PBE gives SnGeO$_4$ in P2/c a shortest distance from Ge to its first shell of neighbours of 1.885 Å and a longest distance from Ge to its first shell of neighbours of 1.961 Å.
PBEsol gives Ge$_2$Sb$_2$Te$_5$ in Cm a shortest distance from Ge to its first shell of neighbours of 2.739 Å and a longest distance from Ge to its first shell of neighbours of 3.211 Å.
PBE predicts that Hf2Ti2Si3Ge in Pm has a shortest distance from Ge to its first shell of neighbours of 2.562 Å and a longest distance from Ge to its first shell of neighbours of 2.898 Å.
r²SCAN predicts that Ge$_5$Si$_2$C$_3$ in Cm has a shortest distance from Ge to its first shell of neighbours of 1.924 Å and a longest distance from Ge to its first shell of neighbours of 2.879 Å.
rVV10 gives Sn3GeO4 in Cm (remark: doubtful) a shortest distance from Ge to its first shell of neighbours of 1.962 Å.
PBEsol predicts that WMoGeSi$_3$ in Cm has a shortest distance from Ge to its first shell of neighbours of 2.615 Å and a longest distance from Ge to its first shell of neighbours of 2.669 Å.
PBEsol predicts that Ni2GeSi in P21/m has a shortest distance from Ge to its first shell of neighbours of 2.328 Å and a longest distance from Ge to its first shell of neighbours of 2.776 Å.
PBE predicts that Si$_2$GeO$_6$ in C2 (-1.5% uniaxial strain along [100]) (remark: doubtful) has a shortest distance from Ge to its first shell of neighbours of 1.751 Å and a longest distance from Ge to its first shell of neighbours of 1.754 Å.
PBEsol predicts that SnGe$_2$Si$_2$ in Cm has a shortest distance from Ge to its first shell of neighbours of 2.410 Å and a longest distance from Ge to its first shell of neighbours of 2.636 Å.
PBEsol predicts that MoGeSi in Pnma (+2.4% biaxial strain in the (001) plane) (remark: doubtful) has a shortest distance from Ge to its first shell of neighbours of 2.512 Å.
PBEsol predicts that VW$_2$Ge$_3$Si$_3$ in Cm has a shortest distance from Ge to its first shell of neighbours of 2.627 Å and a longest distance from Ge to its first shell of neighbours of 2.723 Å.
PBE predicts that SnGe$_7$ in Cm has a shortest distance from Ge to its first shell of neighbours of 2.473 Å and a longest distance from Ge to its first shell of neighbours of 2.667 Å.
PBE gives a freestanding sheet of SnGeO$_2$ (remark: doubtful) a shortest distance from Ge to its first shell of neighbours of 1.930 Å.
r²SCAN gives Pt8Ge3Si5 in Pm a shortest distance from Ge to its first shell of neighbours of 2.496 Å and a longest distance from Ge to its first shell of neighbours of 2.949 Å.
PBEsol gives CoCuGeSi in Pm a shortest distance from Ge to its first shell of neighbours of 2.311 Å and a longest distance from Ge to its first shell of neighbours of 2.760 Å.
r²SCAN gives Sn7Ge3Si6 in Pm a shortest distance from Ge to its first shell of neighbours of 2.475 Å and a longest distance from Ge to its first shell of neighbours of 2.685 Å.
PBEsol predicts that Co2GeSi in P21 has a shortest distance from Ge to its first shell of neighbours of 2.343 Å and a longest distance from Ge to its first shell of neighbours of 2.805 Å.
r²SCAN predicts that Ge$_3$SiO$_8$ in P2 has a shortest distance from Ge to its first shell of neighbours of 1.850 Å and a longest distance from Ge to its first shell of neighbours of 1.961 Å.
PBEsol predicts that GeSi$_3$O$_8$ in P2/m has a shortest distance from Ge to its first shell of neighbours of 1.841 Å and a longest distance from Ge to its first shell of neighbours of 1.927 Å.
PBEsol predicts that Ge$_3$Si$_3$N$_8$ in C2 has a shortest distance from Ge to its first shell of neighbours of 1.834 Å and a longest distance from Ge to its first shell of neighbours of 1.864 Å.
r²SCAN gives W3MoGeSi7 in Pm a shortest distance from Ge to its first shell of neighbours of 2.618 Å and a longest distance from Ge to its first shell of neighbours of 2.665 Å.
PBE predicts that Ti$_4$Si$_3$Ge in P2/m has a shortest distance from Ge to its first shell of neighbours of 2.673 Å and a longest distance from Ge to its first shell of neighbours of 3.033 Å.
PBE gives Ge$_3$Si$_5$ in Pm a shortest distance from Ge to its first shell of neighbours of 2.399 Å and a longest distance from Ge to its first shell of neighbours of 2.488 Å.
rev-vdW-DF2 gives Sn$_2$Ge$_2$Se$_3$Te in Pm a shortest distance from Ge to its first shell of neighbours of 2.589 Å and a longest distance from Ge to its first shell of neighbours of 2.830 Å.
PBEsol predicts that Pt$_4$GeSi$_3$ in Pm has a shortest distance from Ge to its first shell of neighbours of 2.503 Å and a longest distance from Ge to its first shell of neighbours of 2.911 Å.
PBE predicts that ZrGeSiO$_6$ in P2 has a shortest distance from Ge to its first shell of neighbours of 1.750 Å and a longest distance from Ge to its first shell of neighbours of 1.751 Å.
PBE gives TiNbGe$_2$Si$_2$ in C2 a shortest distance from Ge to its first shell of neighbours of 2.597 Å and a longest distance from Ge to its first shell of neighbours of 3.356 Å.
PBEsol gives B$_{12}$GeC$_2$ in Cm a shortest distance from Ge to its first shell of neighbours of 1.967 Å and a longest distance from Ge to its first shell of neighbours of 2.115 Å.
PBEsol predicts that Si$_2$GeC in Cm has a shortest distance from Ge to its first shell of neighbours of 2.276 Å and a longest distance from Ge to its first shell of neighbours of 2.394 Å.
PBEsol predicts that Ti$_2$GeSi$_3$ in C2 has a shortest distance from Ge to its first shell of neighbours of 2.551 Å and a longest distance from Ge to its first shell of neighbours of 2.793 Å.
PBE gives GeSi11 in Cm a shortest distance from Ge to its first shell of neighbours of 2.409 Å and a longest distance from Ge to its first shell of neighbours of 2.424 Å.
rev-vdW-DF2 gives Ge$_4$SSe$_3$ in Pm a shortest distance from Ge to its first shell of neighbours of 2.436 Å and a longest distance from Ge to its first shell of neighbours of 2.603 Å.